Computed values

Crystal, Space group, Functional, Result, observed
orthorhombic ZnHg3Se4, "Amm2, no. 38", r2SCAN, crystal density 7.362 g/cc; average nearest-neighbor distance 2.569 Å; length of lattice vector a 4.262 Å; unit cell dimension b 8.564 Å; lattice constant c 12.15 Å; avg. NN distance at the Se site (4 neighbors) 2.624 Å, -
cubic Cs2HfBr6, -, r2SCAN, crystal density 4.644 g/cc; average nearest-neighbor distance 2.899 Å; length of lattice vector a 10.97 Å; avg. NN distance at the Hf site (6 neighbors) 2.618 Å, a = 10.91 Å (K2PtCl6 type)